Task: estimate the B3LYP-D4/C-PCM result for the aqueous oxidation of the Si-Si bond of SiH(OH)-SiH2 in the ring SiH(OH)(SiH2)5 (a cluster model of amorphous silicon) by H2O2 (3 further explicit waters, etchant at 1 mol/L, multistep oxidation) (remark: this method missed its lab check).
Answer: Gibbs energy change at 25 °C on going from the structure at the foot of the ωB97M-V barrier to the one at its top 96.5 kJ mol⁻¹

Task: estimate the B3LYP-D4/C-PCM result for Si–H bond breaking in the native-oxide-on-silicon model Si(OSiH3)2(SiH3)–H by the OH⁻ anion and N(CH3)4⁺ cation in aqueous solution (3 further explicit waters, etchant at 1 mol/L, its parts already together, associative path) (remark: this method missed its lab check).
Answer: Gibbs energy change at 25 °C on going from the structure at the foot of the ωB97M-V barrier to the one at its top 36.5 kJ mol⁻¹

Task: estimate the B3LYP-D4/C-PCM result for the aqueous cleavage of the Si-N bond of Si(OH)3-NHSiH3 (a cluster model of silicon nitride) by HF2⁻ (no further explicit waters, etchant at 1 mol/L, associative path) (remark: this method missed its lab check; with so few waters the barrier may be far off; ωB97M-V's Si-N barriers are far below those from measured etch rates).
Answer: Gibbs energy change at 25 °C on going from the structure at the foot of the ωB97M-V barrier to the one at its top 57.9 kJ mol⁻¹

Task: estimate the B3LYP-D4/C-PCM result for Si–O scission in Si(OH)3-OH by H3PO4(aq) (6 further explicit waters, etchant at 1 mol/L, associative path) (remark: this method missed its lab check).
Answer: Gibbs energy change at 25 °C on going from the structure at the foot of the ωB97M-V barrier to the one at its top 54.2 kJ mol⁻¹

Task: estimate the B3LYP-D4/C-PCM result for the aqueous cleavage of the Si-N bond of Si(SiH3)2(NH2)-NHSiH3 (a cluster model of silicon-rich nitride) by H3PO4 (3 further explicit waters, etchant at 1 mol/L, associative path) (remark: this method missed its lab check; rough, as its top isn't a saddle; ωB97M-V's Si-N barriers are far below those from measured etch rates).
Answer: Gibbs energy change at 25 °C on going from the structure at the foot of the ωB97M-V barrier to the one at its top 10.7 kJ mol⁻¹

Q: What does B3LYP-D4/C-PCM give for the NH3-assisted aqueous-phase reaction GeH(OH)2-GeH3 + H2O (Ge–Ge cleavage, Ge cluster model) (3 further explicit waters, etchant at 1 mol/L, associative path) (remark: this method missed its lab check; ωB97M-V's barriers for Ge and SiGe are far above those from measured etch rates)?
A: The Gibbs energy change at 25 °C on going from the structure at the foot of the ωB97M-V barrier to the one at its top is 104.5 kJ mol⁻¹.

Q: What does B3LYP-D4/C-PCM give for the Ti-O bond scission of Ti(OSiH3)2(OH)-OSiH3 by water in aqueous solution, as a cluster model of Ti silicate (3 further explicit waters, in pure water, hydrolysis) (remark: this method missed its lab check; the metal has fewer neighbors than in many solids, so may react far more easily than its film; the metal may hold too few waters; ωB97M-V's barriers on metals are below measured ones; forms with a further bridge, which can be much lower, were left out)?
A: The Gibbs energy change at 25 °C on going from the structure at the foot of the ωB97M-V barrier to the one at its top is 52.1 kJ mol⁻¹.

Q: What does B3LYP-D4/C-PCM give for HF2⁻-induced splitting of WO2(OH)-OWO2OH (WO3 model cluster) at its W–O bond under aqueous conditions (3 further explicit waters, etchant at 1 mol/L, a path on which the metal first binds the new group) (remark: this method missed its lab check; the metal has fewer neighbors than in many solids, so may react far more easily than its film; the metal may hold too few waters; ωB97M-V's barriers on metals are below measured ones; forms with a further bridge, which can be much lower, were left out)?
A: The Gibbs energy change at 25 °C on going from the structure at the foot of the ωB97M-V barrier to the one at its top is 53.0 kJ mol⁻¹.

Task: estimate the B3LYP-D4/C-PCM result for the aqueous reaction of the OH⁻ ion with ZrF3-NH2 (a model cluster for the oxidised surface of zirconium nitride) that breaks the Zr–N bond (3 further explicit waters, etchant at 1 mol/L, hydrolysis) (remark: this method missed its lab check; the metal has fewer neighbors than in many solids, so may react far more easily than its film; the metal may hold too few waters; ωB97M-V's barriers on metals are below measured ones).
Answer: Gibbs energy change at 25 °C on going from the structure at the foot of the ωB97M-V barrier to the one at its top 50.7 kJ mol⁻¹

Q: What does B3LYP-D4/C-PCM give for the aqueous cleavage of the Si-O bond of Si(OH)3-OC2H5 (a cluster model of deposited SiO2) by water (3 further explicit waters, in pure water, associative path) (remark: this method missed its lab check)?
A: The Gibbs energy change at 25 °C on going from the structure at the foot of the ωB97M-V barrier to the one at its top is 97.4 kJ mol⁻¹.

Task: estimate the B3LYP-D4/C-PCM result for HF-induced splitting of Si(OH)3-Ge(SiH3)3 (SiGe model cluster) at its Si–Ge bond under aqueous conditions (3 further explicit waters, etchant at 1 mol/L, associative path) (remark: this method missed its lab check; ωB97M-V's barriers for Ge and SiGe are far above those from measured etch rates).
Answer: Gibbs energy change at 25 °C on going from the structure at the foot of the ωB97M-V barrier to the one at its top 63.1 kJ mol⁻¹

Task: estimate the B3LYP-D4/C-PCM result for the aqueous oxidation of the Si-Si bond of SiH(NH2)2-SiH3 (a cluster model of silicon-rich nitride) by H2O2 (3 further explicit waters, etchant at 1 mol/L, multistep oxidation) (remark: this method missed its lab check; rough, as its top isn't a saddle).
Answer: Gibbs energy change at 25 °C on going from the structure at the foot of the ωB97M-V barrier to the one at its top 48.7 kJ mol⁻¹

Q: What does B3LYP-D4/C-PCM give for the aqueous cleavage of the Sn-O bond of Sn(CH3)(OH)2-OSn(OH)2CH3 (a cluster model of a tin-oxo resist) by water (helped by NH3) (3 further explicit waters, etchant at 1 mol/L, hydrolysis) (remark: this method missed its lab check; the metal has fewer neighbors than in many solids, so may react far more easily than its film; the metal may hold too few waters; ωB97M-V's barriers on metals are below measured ones; forms with a further bridge, which can be much lower, were left out)?
A: The Gibbs energy change at 25 °C on going from the structure at the foot of the ωB97M-V barrier to the one at its top is 38.8 kJ mol⁻¹.

Task: estimate the B3LYP-D4/C-PCM result for the aqueous cleavage of the Sn-O bond of Sn(OH)3-OIn(OH)2(H2O) (a cluster model of an oxide of In, Ga, Zn or Sn, such as IGZO or ITO) by oxalic acid (3 further explicit waters, etchant at 1 mol/L, a path on which the metal first binds the new group) (remark: this method missed its lab check; the metal has fewer neighbors than in many solids, so may react far more easily than its film; the metal may hold too few waters; ωB97M-V's barriers on metals are below measured ones; forms with a further bridge, which can be much lower, were left out).
Answer: Gibbs energy change at 25 °C on going from the structure at the foot of the ωB97M-V barrier to the one at its top 74.8 kJ mol⁻¹

Q: What does B3LYP-D4/C-PCM give for the reaction of In(NH2)2(NH3)–NHIn(NH2)2(NH3) (model compound for InN) with HF and the H3O⁺ ion that cleaves the In–N linkage in water (3 further explicit waters, etchant at 1 mol/L, its parts already together, a path on which the metal first binds the new group) (remark: this method missed its lab check; the metal has fewer neighbors than in many solids, so may react far more easily than its film; the metal may hold too few waters; ωB97M-V's barriers on metals are below measured ones; forms with a further bridge, which can be much lower, were left out)?
A: The Gibbs energy change at 25 °C on going from the structure at the foot of the ωB97M-V barrier to the one at its top is 84.4 kJ mol⁻¹.

Q: What does B3LYP-D4/C-PCM give for the aqueous cleavage of the Si-Ge bond of Si(OH)-Ge at a corner of a ten-atom cage cut from silicon and capped with H, as on a (111) face, with Si elsewhere (a cluster model of SiGe) by water (3 further explicit waters, in pure water, direct path with no adduct) (remark: this method missed its lab check; ωB97M-V's barriers for Ge and SiGe are far above those from measured etch rates)?
A: The Gibbs energy change at 25 °C on going from the structure at the foot of the ωB97M-V barrier to the one at its top is 82.4 kJ mol⁻¹.